{"formula": "CaFeSbO₅", "sg": "C2/c", "xc": "r²SCAN+U", "mean Bader basin volume (Ca) [Å³]": 12.6, "mean Bader basin volume (Fe) [Å³]": 9.6, "mean Bader basin volume (Sb) [Å³]": 8.8, "mean Bader basin volume (O) [Å³]": 14.7}
{"formula": "ordered ZnTe₀.₈Se₀.₂", "sg": "P3m1", "xc": "r²SCAN+rVV10", "mean Bader basin volume (Zn) [Å³]": 16.3, "mean Bader basin volume (Te) [Å³]": 38.6, "mean Bader basin volume (Se) [Å³]": 33.4}
{"formula": "SrTaO₃", "sg": "Pnma", "xc": "r2SCAN meta-GGA", "mean Bader basin volume (Sr) [Å³]": 16.3, "mean Bader basin volume (Ta) [Å³]": 9.9, "mean Bader basin volume (O) [Å³]": 13.0}
{"formula": "Na₂In₂B₂P₄O₁₆(OH)₂", "sg": "P2₁/c", "xc": "r2SCAN meta-GGA", "mean Bader basin volume (Na) [Å³]": 9.1, "mean Bader basin volume (In) [Å³]": 11.4, "mean Bader basin volume (H) [Å³]": 2.4, "mean Bader basin volume (B) [Å³]": 1.1, "mean Bader basin volume (P) [Å³]": 2.7, "mean Bader basin volume (O) [Å³]": 15.3}
{"formula": "Zr₂Ni₃AuAl₂", "sg": "P3m1", "xc": "r2SCAN meta-GGA", "mean Bader basin volume (Zr) [Å³]": 13.7, "mean Bader basin volume (Ni) [Å³]": 18.1, "mean Bader basin volume (Au) [Å³]": 25.5, "mean Bader basin volume (Al) [Å³]": 8.3}
{"formula": "Ba₄IrAuBr₂", "sg": "P2/m", "xc": "r²SCAN+rVV10", "mean Bader basin volume (Ba) [Å³]": 29.7, "mean Bader basin volume (Ir) [Å³]": 40.7, "mean Bader basin volume (Au) [Å³]": 41.8, "mean Bader basin volume (Br) [Å³]": 42.4}
{"formula": "Ca₃Pd₂As₃", "sg": "Cmcm", "xc": "r2SCAN meta-GGA", "mean Bader basin volume (Ca) [Å³]": 14.0, "mean Bader basin volume (Pd) [Å³]": 24.1, "mean Bader basin volume (As) [Å³]": 28.1}
{"formula": "BaSnSb", "sg": "P4/nmm", "xc": "r²SCAN+rVV10", "mean Bader basin volume (Ba) [Å³]": 29.1, "mean Bader basin volume (Sn) [Å³]": 38.3, "mean Bader basin volume (Sb) [Å³]": 47.7}
{"formula": "Tb2TeS2", "sg": "Immm", "xc": "r²SCAN+rVV10", "mean Bader basin volume (Tb) [Å³]": 16.9, "mean Bader basin volume (Te) [Å³]": 52.2, "mean Bader basin volume (S) [Å³]": 32.1}
{"formula": "Rb₂KMg₂F₇", "sg": "I4/mmm", "xc": "r2SCAN meta-GGA", "mean Bader basin volume (Rb) [Å³]": 24.1, "mean Bader basin volume (K) [Å³]": 17.0, "mean Bader basin volume (Mg) [Å³]": 4.5, "mean Bader basin volume (F) [Å³]": 14.5}
{"formula": "Mg₆IrPt₅", "sg": "Cmmm", "xc": "r2SCAN meta-GGA", "mean Bader basin volume (Mg) [Å³]": 5.0, "mean Bader basin volume (Ir) [Å³]": 25.9, "mean Bader basin volume (Pt) [Å³]": 25.5}
{"formula": "D0a MoNi₃", "xc": "r2SCAN meta-GGA", "mean Bader basin volume (Mo) [Å³]": 12.9, "mean Bader basin volume (Ni) [Å³]": 11.1}
{"formula": "C8H14O12Zn", "sg": "P-1", "xc": "r²SCAN+rVV10", "mean Bader basin volume (Zn) [Å³]": 8.8, "mean Bader basin volume (H) [Å³]": 2.9, "mean Bader basin volume (C) [Å³]": 7.8, "mean Bader basin volume (O) [Å³]": 15.5}
{"formula": "MgCoGe", "sg": "Pnma", "xc": "r2SCAN meta-GGA", "mean Bader basin volume (Mg) [Å³]": 5.8, "mean Bader basin volume (Co) [Å³]": 16.1, "mean Bader basin volume (Ge) [Å³]": 22.4}
{"formula": "Gd2Ni7", "sg": "R-3m", "xc": "r2SCAN meta-GGA", "mean Bader basin volume (Gd) [Å³]": 16.1, "mean Bader basin volume (Ni) [Å³]": 13.3}
{"formula": "Ge₃As₂Se₆", "sg": "R3̄m", "xc": "r²SCAN+rVV10", "mean Bader basin volume (Ge) [Å³]": 17.3, "mean Bader basin volume (As) [Å³]": 18.2, "mean Bader basin volume (Se) [Å³]": 26.4}
{"formula": "NaBeInF4", "sg": "P21/m", "xc": "r²SCAN+rVV10", "mean Bader basin volume (Na) [Å³]": 7.6, "mean Bader basin volume (Be) [Å³]": 1.3, "mean Bader basin volume (In) [Å³]": 30.0, "mean Bader basin volume (F) [Å³]": 15.2}
{"formula": "Fe₂Ni₃Ir₅", "sg": "C2/m", "xc": "r2SCAN meta-GGA", "mean Bader basin volume (Fe) [Å³]": 9.7, "mean Bader basin volume (Ni) [Å³]": 10.1, "mean Bader basin volume (Ir) [Å³]": 15.6}
{"formula": "La6MgGe2S14", "sg": "P3", "xc": "r2SCAN meta-GGA", "mean Bader basin volume (La) [Å³]": 20.8, "mean Bader basin volume (Mg) [Å³]": 5.7, "mean Bader basin volume (Ge) [Å³]": 12.1, "mean Bader basin volume (S) [Å³]": 28.1}
{"formula": "ScNi₅Al₇", "sg": "Imm2", "xc": "r2SCAN meta-GGA", "mean Bader basin volume (Sc) [Å³]": 11.2, "mean Bader basin volume (Ni) [Å³]": 19.6, "mean Bader basin volume (Al) [Å³]": 9.3}
{"formula": "CsFeAlH₆", "sg": "P312", "xc": "r2SCAN meta-GGA", "mean Bader basin volume (Cs) [Å³]": 37.7, "mean Bader basin volume (Fe) [Å³]": 11.7, "mean Bader basin volume (Al) [Å³]": 4.7, "mean Bader basin volume (H) [Å³]": 8.6}
{"formula": "MgPd₈Te₂", "sg": "C2/m", "xc": "r2SCAN meta-GGA", "mean Bader basin volume (Mg) [Å³]": 5.5, "mean Bader basin volume (Pd) [Å³]": 17.5, "mean Bader basin volume (Te) [Å³]": 20.4}
{"formula": "CaLa₃Co₈P₈", "sg": "P4/mmm", "xc": "r2SCAN meta-GGA", "mean Bader basin volume (Ca) [Å³]": 12.0, "mean Bader basin volume (La) [Å³]": 20.9, "mean Bader basin volume (Co) [Å³]": 11.5, "mean Bader basin volume (P) [Å³]": 17.9}
{"formula": "V₄MoMn₅", "sg": "P4/mmm", "xc": "r2SCAN meta-GGA", "mean Bader basin volume (V) [Å³]": 11.5, "mean Bader basin volume (Mo) [Å³]": 16.4, "mean Bader basin volume (Mn) [Å³]": 14.2}